Calculated properties

## pseudobrookite-type TiAl₂O₅, uniaxial strain ∥ [001]: +1%
DFT (r2SCAN) results
εs: 15.7

## orthorhombic Mg₂CdSTe₂ (C222)
DFT (r2SCAN) results
mean atomic volume: 27.1 Å3/atom

## Ce3Tl3Se2STe3 (Cm)
hybrid DFT (HSE06) results
mean atomic volume: 34.3 Å3/atom

## tetragonal W₂Zr₃ (I4/mmm)
DFT (r2SCAN) results
volumetric mass density: 10.74 g/cm3
mean nearest-neighbor separation: 2.852 Å
a-axis lattice constant: 3.390 Å
cell parameter along the c axis: 17.25 Å
Zr-site bond distance averaged over the first neighbor shell: 3.141 Å